DFT-r2SCAN predicts that NiAu2Sb6(11-20) surface [#162] (d_slab = 10.2 Å) has a work function of 4.69 eV.

SCAN+rVV10 gives RaSrCdSb2(110) surface [#36] (d_slab = 9.4 Å) an ionisation energy of 3.13 eV.

DFT-PBEsol gives the (100) surface of RhPt2B [Pmmn] (6.9 Å film) a work function of 5.03 eV.

DD-RSH-CAM predicts that β-Al2TiO5 [#63] has a calculated width of the largest electronic gap close to EF of 6.696 eV and a calculated E_gap (HOMO-LUMO) of 6.696 eV.

DFT-HSE06 gives Cd2OS [#36] a V/N of 19.1 Å3/atom.

DFT-HSE06 gives the (001) surface of BaSi2 [P4332] (8.3 Å film) a work function of 3.13 eV.

HSE12s gives a (111)-oriented film of Rh3Ga (approximately 13 Å thick, with Al on the outermost Ga sites) a DOS within ~0.2 eV of EF of 0.627 states/eV per atom.

DFT-HSE06 predicts that a neutral platinum vacancy defect (4-fold site) in CaPt2AlSi [#129] (relative to the pure elements, supercell of 30 atoms) (remark: doubtful: it includes the strain energy of another functional's geometry) has an energy of formation of 2.04 eV.

DFT-r2SCAN predicts that manganese substituting for iron in FePt2Ni [#99] (substituted fraction x = 1/8) (remark: doubtful: the cells may differ in a second way, such as a distortion that only some of them made, so their differences needn't come from the stated change) has a substitution energy of -0.46 eV.

PET-MAD-S 1.6 (machine-learned potential) gives HgPo [P3121] a VRH shear modulus G of 8.25 GPa, a Hill Young's modulus EH of 21.05 GPa, a C11 of 22.69 GPa, a C12 of 6.34 GPa, a C13 of 14.45 GPa and a C33 of 35.76 GPa.

DFT-HSE06 gives zinc substituting for tantalum in Ta2Si [#140] (substituted fraction x = 1/16) a DOS within ~0.4 eV of EF of 0.412 states/eV per atom.

Experimentally, undoped ZnS (phase not stated) has a band gap of 3.6 eV (bulk). DFT-HSE06 gives C substituting for S (site 8 of 8) in ZnS [P3m1] (1 in 24) (remark: doubtful: the moment doesn't fit the electron count, so bands are partly filled on this k-mesh) a calculated width of the largest electronic gap close to EF of 2.064 eV, a calculated E_gap (HOMO-LUMO) of 0.000 eV, a total spin magnetic moment of the cell of 1 Bohr magnetons and a max. atomic spin moment ms of 0.478 Bohr magnetons.

PET-OMat-S (machine-learned potential) gives Y4Ru2Ag [R-3m] a VRH shear modulus G of 25.70 GPa, a Hill Young's modulus EH of 69.50 GPa, a C11 of 108.0 GPa, a C12 of 64.17 GPa, a C13 of 63.72 GPa and a C33 of 106.2 GPa.

DFT-HSE06 gives Mo5Ag(100) surface [#10] (d_slab = 8.0 Å) a calculated band-gap energy of 0.00 eV.

MS2 gives LiRhSe2 [#164] a harmonic average of the effective mass of holes over crystal directions of 0.732 m_e.

EV93 predicts that a (001)-oriented film of MgZr (approx. thickness: 10 Å, orientation: {100} (parent cubic basis), substitution: Ag for outermost Mg) has a work function of 2.95 eV.